compound & system & theory & remark & energy relative to the polar Pca21 film [meV per formula unit] \\
\hline
ZrO$_2$ with the monoclinic P21/c crystal structure & epitaxial constraint: polar phase (101), biaxial strain -2%, orientation chosen by lowest energy for this phase & GGA-PBEsol & not checked against measurements; the monoclinic phase is strongly distorted & 23.2 \\
m-phase HfO$_2$ (P21/c) containing lanthanum at 6.25% and tantalum at 6.25% of all cations & epitaxially strained to the (001) plane of the polar phase at -2% biaxial strain, in its own lowest-energy orientation, single Hf$_{28}$La$_2$Ta$_2$O$_{64}$ SQS & GGA-PBEsol & not checked against measurements & -28.9 \\
tetragonal (P42/nmc) Hf0.5Zr0.5O2 with Al on 6.25% of the cation sites and compensating vacancies on 1.56% of the O sites & clamped to the polar phase's (001) plane at +1% biaxial strain, in its own lowest orientation, one quasi-random Hf15Zr15Al2O63 cell & GGA-PBEsol & the same calculation in r2SCAN+rVV10 missed its lab check; the tetragonal cell is distorted, and is tetragonal only on average & 5.2 \\
tetragonal (P42/nmc) Hf$_{0.5}$Zr$_{0.5}$O$_2$ doped with 6.25 at.% Sn (cation basis) & epitaxially strained to the (111) plane of the polar phase at -2% biaxial strain, in its own lowest-energy orientation, single Hf$_{15}$Zr$_{15}$Sn$_2$O$_{64}$ SQS & DFT-LDA & the same calculation in r2SCAN+rVV10 missed its lab check; the tetragonal cell is distorted, and is tetragonal only on average & 17.7 \\
polar orthorhombic (Pca21) HfO2 with Sc on 6.25% of the cation sites and compensating vacancies on 1.56% of the O sites & clamped to the polar phase's (001) plane at 0% biaxial strain, in its own lowest orientation, one quasi-random Hf30Sc2O63 cell & GGA-PBEsol & not checked against measurements & 0.0 \\
non-polar orthorhombic (Pbcn) HfO2 with Er on 6.25% of the cation sites and compensating vacancies on 1.56% of the O sites & clamped to the polar phase's (001) plane at -2% biaxial strain, in its own lowest orientation, one quasi-random Hf30Er2O63 cell & r2SCAN+rVV10 & not checked against measurements & 57.1 \\
polar orthorhombic (Pca21) ZrO2 with Ce on 12.5% of the cation sites & clamped to the polar phase's (111) plane at +2% biaxial strain, in its own lowest orientation, one quasi-random Zr28Ce4O64 cell & GGA-PBEsol & not checked against measurements & 0.0 \\
polar Pca2₁ Hf$_{0.5}$Zr$_{0.5}$O$_2$ containing Lu on 6.25% of cation sites together with compensating O-site vacancies on 1.56% of O sites & epitaxially strained to the (111) plane of the polar phase at -2% biaxial strain, in its own lowest-energy orientation, single Hf$_{15}$Zr$_{15}$Lu$_2$O$_{63}$ SQS & DFT-LDA & not checked against measurements & -0.7 \\
polar Pca2₁ Hf$_{0.5}$Zr$_{0.5}$O$_2$ containing Ba on 3.12% of cation sites together with compensating O-site vacancies on 1.56% of O sites & epitaxially strained to the (001) plane of the polar phase at +1% biaxial strain, in its own lowest-energy orientation, single Zr$_{16}$Hf$_{15}$BaO$_{63}$ SQS & HSE06 on r2SCAN+rVV10 geometries & not checked against measurements & -4.1 \\